second intermediate in the aqueous oxidation of the Si-Si bond of SiF3-SiH3 (a cluster model of silicon) by HO2⁻, 3 further explicit waters, etchant at 1 mol/L, multistep oxidation; at this point: adduct / ωB97M-V/SMD//B3LYP-D4 / Si-Si Wiberg bond order (bond to the leaving group): 0.88 / IAO atomic charge at the Si centre: 1.65 e / IAO atomic charge on the departing Si atom: 0.26 e / Si-O Wiberg bond order (new bond): 0.70
first transition state in the aqueous cleavage of the Si-Si bond of Si(OH)3-SiH3 (a cluster model of silicon) by F⁻, no further explicit waters, etchant at 1 mol/L, associative path; at this point: Si-F forms / ωB97M-V/SMD//B3LYP-D4 / Si-Si Wiberg bond order (bond to the leaving group): 0.88 / IAO atomic charge at the Si centre: 1.56 e / IAO atomic charge on the departing Si atom: 0.28 e / Si-F Wiberg bond order (forming bond): 0.11
first intermediate in the aqueous cleavage of the Si-Si bond of Si(OH)-Si across the dimer of a nine-atom cage cut from Si(100) and capped with H (a cluster model of silicon) by F⁻, 3 further explicit waters, etchant at 1 mol/L, associative path; at this point: adduct / ωB97M-V/SMD//B3LYP-D4 / Si-Si Wiberg bond order (bond to the leaving group): 0.89 / IAO atomic charge at the Si centre: 0.81 e / IAO atomic charge on the departing Si atom: -0.03 e / Si-F Wiberg bond order (new bond): 0.34
third transition state in the aqueous cleavage of the Si-Si bond of SiH2-Si on an edge of a ten-atom cage cut from silicon and capped with H, as on a (100) face (a cluster model of silicon) by HF2⁻, 3 further explicit waters, etchant at 1 mol/L, associative path; at this point: H transfer / ωB97M-V/SMD//B3LYP-D4 / Si-Si Wiberg bond order (bond to the leaving group): 0.04 / IAO atomic charge at the Si centre: 0.88 e / IAO atomic charge on the departing Si atom: -0.12 e
second intermediate in the aqueous cleavage of the Si-Si bond of SiHF-Si on an edge of a ten-atom cage cut from silicon and capped with H, as on a (100) face (a cluster model of silicon) by F⁻, 3 further explicit waters, etchant at 1 mol/L, associative path; at this point: with the bond broken and a new group on the center / ωB97M-V/SMD//B3LYP-D4 / Si-Si Wiberg bond order (bond to the leaving group): 0.04 / IAO atomic charge at the Si centre: 1.32 e / IAO atomic charge on the departing Si atom: -0.37 e
the intermediate in the aqueous cleavage of the Si-Si bond of Si(SiH3)2(OH)-SiH3 (a cluster model of silicon) by water (helped by HF), 3 further explicit waters, etchant at 1 mol/L, associative path; at this point: adduct / ωB97M-V/SMD//B3LYP-D4 / Si-Si Wiberg bond order (bond to the leaving group): 0.77 / IAO atomic charge at the Si centre: 0.72 e / IAO atomic charge on the departing Si atom: 0.15 e
intermediate in the aqueous cleavage of the Si-Si bond of SiH2(OH)-SiH2PH2 (a cluster model of phosphorus-doped silicon) by HF, 3 further explicit waters, etchant at 1 mol/L, associative path; at this point: adduct / ωB97M-V/SMD//B3LYP-D4 / Si-Si Wiberg bond order (bond to the leaving group): 0.92 / IAO atomic charge at the Si centre: 0.97 e / IAO atomic charge on the departing Si atom: 0.30 e / Si-F Wiberg bond order (new bond): 0.35
first transition state in the aqueous cleavage of the Si-Si bond of Si(SiH3)(OH)F-SiH3 (a cluster model of silicon) by water, 3 further explicit waters, in pure water, associative path; at this point: Si-O forms and 2 H transfers / ωB97M-V/SMD//B3LYP-D4 / Si-Si Wiberg bond order (bond to the leaving group): 0.91 / IAO atomic charge at the Si centre: 1.15 e / IAO atomic charge on the departing Si atom: 0.30 e / Si-O Wiberg bond order (forming bond): 0.49
transition state in the aqueous oxidation of the Si-Si bond of SiH2(SiH3)-SiH3 (a cluster model of silicon) by HOCl, 3 further explicit waters, etchant at 1 mol/L, one-step oxidation; at this point: 2 Si-O bonds form, Si-Si breaks, O-Cl breaks and 2 H transfers / ωB97M-V/SMD//B3LYP-D4 / Si-Si Wiberg bond order (bond to the leaving group): 0.79 / IAO atomic charge at the Si centre: 0.15 e / IAO atomic charge on the departing Si atom: 0.60 e / Si-O Wiberg bond order (forming bond): 0.11
second transition state in the aqueous oxidation of the Si-Si bond of SiH(SiH3)2-SiH3 (a cluster model of silicon) by H2O2 with NH3, 3 further explicit waters, etchant at 1 mol/L, its parts already together, multistep oxidation; at this point: Si-O forms, Si-Si breaks, O-O breaks and H transfer / ωB97M-V/SMD//B3LYP-D4 / Si-Si Wiberg bond order (bond to the leaving group): 0.65 / IAO atomic charge at the Si centre: -0.02 e / IAO atomic charge on the departing Si atom: 0.69 e / Si-O Wiberg bond order (forming bond): 0.19
first intermediate in the aqueous cleavage of the Si-Si bond of SiH2(OH)-SiH3 (a cluster model of silicon) by OH⁻, 3 further explicit waters, etchant at 1 mol/L, associative path; at this point: adduct / ωB97M-V/SMD//B3LYP-D4 / Si-Si Wiberg bond order (bond to the leaving group): 0.92 / IAO atomic charge at the Si centre: 0.90 e / IAO atomic charge on the departing Si atom: 0.26 e
second transition state in the aqueous oxidation of the Si-Si bond of SiH2(OH)-SiH2BH3⁻ (a cluster model of boron-doped silicon) by peracetic acid, 3 further explicit waters, etchant at 1 mol/L, multistep oxidation; at this point: 2 Si-O bonds form, Si-Si breaks and O-O breaks / ωB97M-V/SMD//B3LYP-D4 / Si-Si Wiberg bond order (bond to the leaving group): 0.75 / IAO atomic charge at the Si centre: 0.87 e / IAO atomic charge on the departing Si atom: 0.38 e / Si-O Wiberg bond order (forming bond): 0.07
first transition state in the aqueous cleavage of the Si-Si bond of Si(SiH3)(OH)F-SiH3 (a cluster model of silicon) by F⁻, 3 further explicit waters, etchant at 1 mol/L, associative path; at this point: Si-F forms / ωB97M-V/SMD//B3LYP-D4 / Si-Si Wiberg bond order (bond to the leaving group): 0.92 / IAO atomic charge at the Si centre: 1.15 e / IAO atomic charge on the departing Si atom: 0.32 e / Si-F Wiberg bond order (forming bond): 0.20